O3 adsorbed on Ge(110), with one H on each top Ge atom, coverage 0.74 per nm², intact by r²SCAN+rVV10 (remark: the gap nearly closes, so it's sensitive to the cell and method; at best metastable, as a reacted form is lower in r2SCAN+rVV10) -> nearest nonbonded approach of adsorbate O to surface Ge 2.89 Å, largest change in oxygen-oxygen bond length on adsorption 0.029 Å